Computed values

We ran r2SCAN meta-GGA on the (111) surface of FeSi2 [P4/mmm] and found that its surface energy per unit area is 1.94 J/m².
When a (101)-oriented surface of Ca$_2$SnS$_4$ (calcium tin sulfide) [No. 55] is calculated with r2SCAN+rVV10, the surface energy per unit area is 0.68 J/m².
When the (10-1) surface of K5Ag6TbCu2F32 [P2] is calculated with r2SCAN meta-GGA, the surface energy per unit area is 0.29 J/m².
We ran r2SCAN meta-GGA on the (11-2) surface of Ag3In(PO4)2 [C2/m] and found that its surface energy per unit area is 0.61 J/m².
We ran r2SCAN+rVV10 on BeHgTe2(114) surface [#122] and found that its surface energy per unit area is 0.50 J/m².
When a (010)-oriented surface of Cd1 Se2 Te1 Zn2 [No. 9] is calculated with r2SCAN+rVV10, the surface energy per unit area is 0.45 J/m².
We ran r2SCAN meta-GGA on a (321)-oriented surface of cubic Zr$_3$N$_4$ and found that its surface energy per unit area is 1.98 J/m².
When a (001)-oriented surface of Ti$_4$ZnN$_2$ (titanium zinc nitride) [No. 63] is calculated with r2SCAN meta-GGA, the surface energy per unit area is 2.28 J/m².